Calculated properties

According to MACE-MPA-0 (machine-learned potential), PtCu2Al (I-4m2) (on the lattice of PtNi2Al) has a frequency of the lowest Γ-point optical mode (negative values denote imaginary frequencies) of 114.3 cm-1.
According to DFT-PBEsol, MgRhSc2 (P4mm) (external pressure of 6 GPa) has a frequency of the lowest Γ-point optical mode (negative values denote imaginary frequencies) of 139.2 cm-1.
At the PET-MAD-S 1.6 (machine-learned potential) level, CdCu2S4Ti (I-42m) shows a frequency of the lowest Γ-point optical mode (negative values denote imaginary frequencies) of 58.01 cm-1.
According to DFT-PBEsol, AlKSeTe (I212121) has a frequency of the lowest Γ-point optical mode (negative values denote imaginary frequencies) of 39.03 cm-1, an average ε∞ of 5.239 and a n_avg (long-wavelength limit, mean over directions) of 2.289.
According to DFT-r2SCAN, As2Ga5P2Sb (R3m) (+1% biaxial strain parallel to (10-10)) has a frequency of the lowest Γ-point optical mode (negative values denote imaginary frequencies) of 41.51 cm-1.
At the r²SCAN+D3(BJ)-ATM level, SrZrSO6 (P312) (+3.6% shear strain between [11-20] and [0001]) shows a frequency of the lowest Γ-point optical mode (negative values denote imaginary frequencies) of 41.75 cm-1, an average ε∞ of 3.484 and a n_avg (long-wavelength limit, mean over directions) of 1.867.
At the DFT-r2SCAN level, Br3GaRb (C2/m) shows a frequency of the lowest Γ-point optical mode (negative values denote imaginary frequencies) of 22.21 cm-1, an average ε∞ of 2.866 and a n_avg (long-wavelength limit, mean over directions) of 1.693.
According to DFT-PBEsol, AgCuInSc (F-43m) (+1% biaxial strain parallel to (001)) has a frequency of the lowest Γ-point optical mode (negative values denote imaginary frequencies) of 102.8 cm-1.
According to DFT-PBEsol, OPYZn (R-3m) has a frequency of the lowest Γ-point optical mode (negative values denote imaginary frequencies) of 84.40 cm-1, an average κL at 300 K of 8.398 W m⁻¹ K⁻¹, a 300 K lattice thermal conductivity (LTC) transverse to the c axis of 9.484 W m⁻¹ K⁻¹, a c-axis lattice thermal conductivity at 300 K of 6.225 W m⁻¹ K⁻¹ and a mean κ_lat of the monoisotopic crystal at T = 300 K of 8.616 W m⁻¹ K⁻¹.
According to DFT-PBEsol, AsNbNi (P-62m) has a frequency of the lowest Γ-point optical mode (negative values denote imaginary frequencies) of 119.9 cm-1, a basal-plane resistivity due to electron-phonon scattering at 300 K of 68.38 uOhm cm, a 300 K lattice-scattering resistivity along c of 38.67 uOhm cm, an EPC constant λ of 0.437 and an electronic mean free path at T = 300 K of 3.492 nm.
At the DFT-PBEsol level, Al2AsIn2P3 (R3m) (+1.5% biaxial strain parallel to (0001)) shows a frequency of the lowest Γ-point optical mode (negative values denote imaginary frequencies) of 40.26 cm-1.
According to DFT-r2SCAN, Al3NiPt2 (R3m) has a frequency of the lowest Γ-point optical mode (negative values denote imaginary frequencies) of 72.44 cm-1.
According to DFT-r2SCAN, MgAg2GeSe4 (I-4) (+1.6% uniaxial strain along [100], other dimensions held) has a frequency of the lowest Γ-point optical mode (negative values denote imaginary frequencies) of 23.44 cm-1.
According to DFT-PBEsol, B3Ca5FO9 (Cm) (uniaxially strained by +0.75% along [010]) has a frequency of the lowest Γ-point optical mode (negative values denote imaginary frequencies) of 39.63 cm-1, an average ε∞ of 2.985 and a n_avg (long-wavelength limit, mean over directions) of 1.728.
According to DFT-PBEsol, La2Ni (I4/mcm) has a frequency of the lowest Γ-point optical mode (negative values denote imaginary frequencies) of -32.00 cm-1.
At the MACE-MPA-0 (machine-learned potential) level, Au5GaSb (P4/mmm) shows a frequency of the lowest Γ-point optical mode (negative values denote imaginary frequencies) of 21.17 cm-1.